Computed values

When S<sub>As</sub> (site 2 of 2) in TaNb<sub>3</sub>As<sub>2</sub>P<sub>2</sub> (space group C2) (site fraction 1/8) is calculated with vdW-DF3-opt2, the average DOS within approximately ±0.4 eV of the Fermi level is 0.281 states/eV per atom. We ran PBEsol on Sn<sub>Zn</sub> in Ni<sub>9</sub>ZnSb<sub>2</sub> (space group P4/mmm) (site fraction 1/4) and found that its average DOS within approximately ±0.4 eV of the Fermi level is 0.754 states/eV per atom, its net spin magnetization integrated over the cell is 0.000 μ_B and its maximum site-projected spin moment is 0.000 μ_B. When Br substituting for Te (site 3 of 4) in W3MoSe4Te4 (space group Pm) (12.5% Br) is calculated with r²SCAN+rVV10, the average DOS within approximately ±0.4 eV of the Fermi level is 0.257 states/eV per atom. When Pd substituting for Ni (site 3 of 3) in WNi7 (space group P-6m2) (1 in 21) is calculated with r²SCAN+rVV10, the average DOS within approximately ±0.4 eV of the Fermi level is 1.198 states/eV per atom. When Ba<sub>2</sub>Ga<sub>3</sub>Al<sub>4</sub>Ge (space group P-4m2) is calculated with r²SCAN+D3(BJ) (remark: doubtful), the average DOS within approximately ±0.4 eV of the Fermi level is 0.195 states/eV per atom. We ran PBEsol on Hf<sub>Zr</sub> (11-fold site) in Zr<sub>2</sub>Sn (space group P6<sub>3</sub>/mmc) (site fraction 1/24) and found that its average DOS within approximately ±0.4 eV of the Fermi level is 0.645 states/eV per atom. We ran PBEsol on Lu<sub>Mg</sub> in hexagonal magnesium diboride (site fraction 1/24) and found that its average DOS within approximately ±0.4 eV of the Fermi level is 0.221 states/eV per atom. We ran PBEsol on a neutral Ni-on-Si antisite (8-fold site) in Co4NiSi5 (space group P4/m) (30-atom cell) and found that its average DOS within approximately ±0.4 eV of the Fermi level is 0.591 states/eV per atom, its net spin magnetization integrated over the cell is 0.000 μ_B and its maximum site-projected spin moment is 0.000 μ_B. We ran PBEsol on Vac<sub>C</sub><sup>0</sup> in Ti<sub>2</sub>VC (space group P6<sub>3</sub>/mmc) (cell size N<sub>atoms</sub> = 32) (remark: doubtful: the cells may differ in a second way, such as a distortion that only some of them made, so their differences needn't come from the stated change) and found that its average DOS within approximately ±0.4 eV of the Fermi level is 1.019 states/eV per atom. When Mg<sub>2</sub>Cd<sub>4</sub>Y<sub>3</sub>Ag<sub>3</sub> (space group Imm2) is calculated with r²SCAN+SOC, the average DOS within approximately ±0.4 eV of the Fermi level is 0.399 states/eV per atom. When As<sub>Co</sub> in β-CoGa (site fraction 1/16) is calculated with r²SCAN+rVV10, the average DOS within approximately ±0.4 eV of the Fermi level is 0.407 states/eV per atom, the near-E<sub>F</sub> spin polarization is 5.01 %, the net spin magnetization integrated over the cell is 10.1 μ_B and the maximum site-projected spin moment is 0.993 μ_B. When In<sub>Ge</sub> (site 2 of 3) in SnGe<sub>3</sub>Si<sub>10</sub> (space group R3m) (site fraction 1/9) is calculated with HSE06, the average DOS within approximately ±0.4 eV of the Fermi level is 0.067 states/eV per atom. When Si<sub>3</sub>C (space group P-3m1) is calculated with GFN1-xTB (tight binding), the average DOS within approximately ±0.4 eV of the Fermi level is 0.185 states/eV per atom. When Br<sub>C</sub> in Ti<sub>3</sub>AlC (space group R-3m) (site fraction 1/7) is calculated with r²SCAN+SOC, the average DOS within approximately ±0.4 eV of the Fermi level is 0.795 states/eV per atom. We ran r²SCAN+rVV10 on V<sub>Sr</sub><sup>0</sup> in SrRuP (space group P4/nmm) (cell size N<sub>atoms</sub> = 24) and found that its average DOS within approximately ±0.4 eV of the Fermi level is 0.516 states/eV per atom. When V<sub>C</sub><sup>0</sup> (next to 6 Nb) in TiNbCSn (space group P-3m1) (cell size N<sub>atoms</sub> = 32) is calculated with r2SCAN, the average DOS within approximately ±0.4 eV of the Fermi level is 0.484 states/eV per atom. When V<sub>In</sub><sup>0</sup> (5-fold site) in CaPt<sub>2</sub>In<sub>7</sub> (space group I4/mmm) (cell size N<sub>atoms</sub> = 30) is calculated with PBEsol, the average DOS within approximately ±0.4 eV of the Fermi level is 0.406 states/eV per atom. We ran r2SCAN on LaY5As3P3 (space group Cm) and found that its average DOS within approximately ±0.4 eV of the Fermi level is 0.085 states/eV per atom and its mixing energy relative to LaY<sub>5</sub>As<sub>6</sub> and LaY<sub>5</sub>P<sub>6</sub> in the C2/m structure is 4.637 meV/atom. We ran r2SCAN on Al<sub>Ga</sub> in Mo<sub>2</sub>Ga<sub>2</sub>C (space group P6<sub>3</sub>/mmc) (site fraction 1/16) and found that its average DOS within approximately ±0.4 eV of the Fermi level is 0.399 states/eV per atom. We ran r2SCAN on As<sub>Au</sub> in Ni<sub>2</sub>AuSn<sub>4</sub> (space group R-3m) (site fraction 1/4) and found that its average DOS within approximately ±0.4 eV of the Fermi level is 0.365 states/eV per atom. When Cd<sub>Ag</sub> in AuAgIn<sub>4</sub> (space group P4/mmm) (site fraction 1/4) is calculated with r²SCAN+SOC (remark: doubtful), the average DOS within approximately ±0.4 eV of the Fermi level is 0.319 states/eV per atom. When F<sub>O</sub> (next to 2 Ta) in Ba<sub>3</sub>ScTa<sub>2</sub>O<sub>9</sub> (space group P-3m1) (site fraction 1/18) is calculated with r2SCAN, the average DOS within approximately ±0.4 eV of the Fermi level is 0.247 states/eV per atom. When a neutral chromium antisite on the iridium site (site 1 of 2) in Ir$_{6}$CrTi (space group P$\bar{6}$m2, hexagonal) (24-atom simulation cell) is calculated with optPBE-vdW, the average DOS within approximately ±0.4 eV of the Fermi level is 0.719 states/eV per atom, the near-E<sub>F</sub> spin polarization is -4.96 %, the net spin magnetization integrated over the cell is 1.538 μ_B and the maximum site-projected spin moment is 1.900 μ_B. When Pd<sub>6</sub>BiO<sub>8</sub> (space group Fm-3m) is calculated with HSE12s, the average DOS within approximately ±0.4 eV of the Fermi level is 0.179 states/eV per atom.